Computed values

| Formula | Symmetry | Case | Theory | Remark | γ_surf [J/m²] |
|---|---|---|---|---|---|
| FeRuP | P-62m | (11-21) surface | r²SCAN | - | 1.7 |
| CaRh2B2 | Fddd | (100) surface | r²SCAN | - | 1.8 |
| Al5Ga3O12(11-20) surface | #161 | - | r²SCAN | - | 2.0 |
| CaMgGe3 | Pm-3n | (100) surface | r²SCAN | perhaps lowered by a distortion | 0.4 |